Simulation summary

Within HSE06+D3(BJ), interstitially incorporated O close to where an amorphous HfO₂ film meets a single layer of MoS₂ (0.1 Å into the monolayer MoS2 from interface 2, bonded to 3 Hf at charge +2, bonded to 3 Hf at charge -2) (remark: one site in one model; the defect moves or rebonds away from this site; this method missed its lab check) is found to have an isotropic O-17 hyperfine coupling of the atom with the most spin (charge state +1) of -72.7 MHz.

Within HSE06 hybrid DFT, near-interface Mg_Ga in an a-Al₂O₃/a-InGaZnO₄ stack (5-coordinated site (all O) in amorphous InGaZnO₄, 0.2 Å away from interface 2) (remark: one site in one model; this method missed its lab check) is found to have an isotropic O-17 hyperfine coupling of the atom with the most spin (charge state 0) of -65.4 MHz.

Within HSE06 hybrid DFT, near-interfacial O_i defect in an a-HfO₂/a-InGaZnO₄ stack (0.0 Å into a-HfO₂ from interface 1, q = +2: 2 O neighbours, q = -2: 1 Ga + 1 Hf + 1 Zn neighbours) (remark: one site in one model; this method missed its lab check) is found to have an isotropic O-17 hyperfine coupling of the atom with the most spin (charge state +1) of -45.2 MHz.

near-interfacial O_i defect in an a-ZrO₂/a-SiO₂ stack (0.8 Å from interface 1 in a-ZrO₂, bonded to 2 O for q = +2 and to 3 Zr for q = -2) was studied in HSE06 hybrid DFT (remark: one site in one model; its depth differs with its charge; this method missed its lab check), where its isotropic O-17 hyperfine coupling of the atom with the most spin (charge state -1) equals -59.5 MHz.

the Al_Si substitutional defect near the SiO₂/Al₀.₂₅Ga₀.₇₅N interface, polar-face model (SiO₂/Al₀.₂₅Ga₀.₇₅N interface #2 (N-polar, (000-1)), 5.7 Å on the amorphous SiO₂ side, bonded to 4 O) was studied in HSE06 hybrid DFT (remark: one site in one model; this method missed its lab check), where its isotropic O-17 hyperfine coupling of the atom with the most spin (charge state 0) equals -44.9 MHz.

Within HSE06 hybrid DFT, O interstitial near the o-Hf₀.₅Zr₀.₅O₂(100)/a-SiO₂ interface (0.4 Å into the orthorhombic Hf0.5Zr0.5O2 from interface 2, bonded to 1 Hf + 1 Si + 1 Zr at charge +2, bonded to 1 Hf + 1 Si + 1 Zr at charge -2) (remark: one site in one model; the defect moves or rebonds away from this site; this method missed its lab check) is found to have an isotropic O-17 hyperfine coupling of the atom with the most spin (charge state +1) of -54.7 MHz.

interstitial O near the interface of amorphous Al2O3 on amorphous SiO2 (4.7 Å into the amorphous Al2O3 from interface 1, bonded to 2 Al + 1 O at charge +1, bonded to 3 Al at charge -2) was studied in HSE06 hybrid DFT (remark: one site in one model; its depth differs with its charge; this method missed its lab check), where its isotropic O-17 hyperfine coupling of the atom with the most spin (charge state +1) equals -41.5 MHz.

Within HSE06 hybrid DFT, the Ga_Si substitutional defect near the SiO₂/GaN interface, polar-face model (SiO₂/GaN interface #1 (Ga-polar, (0001)), 2.0 Å on the amorphous SiO₂ side, bonded to 4 O) (remark: one site in one model; this method missed its lab check) is found to have an isotropic O-17 hyperfine coupling of the atom with the most spin (charge state 0) of -55.8 MHz.

near-interface Mg_Hf in an a-HfO₂/a-InGaZn₄O₇ stack (5-coordinated site (all O) in amorphous HfO₂, 0.7 Å away from interface 1) was studied in HSE06 hybrid DFT (remark: one site in one model; this method missed its lab check), where its isotropic O-17 hyperfine coupling of the atom with the most spin (charge state +1) equals -39.6 MHz.

Within HSE06 hybrid DFT, interstitial O near the interface of amorphous La2O3 on amorphous SiO2 (2.7 Å into the amorphous La2O3 from interface 1, bonded to 2 La + 1 O at charge 0, bonded to 3 La + 1 Si at charge -2) (remark: one site in one model; this method missed its lab check) is found to have an isotropic O-17 hyperfine coupling of the atom with the most spin (charge state -1) of -46.2 MHz.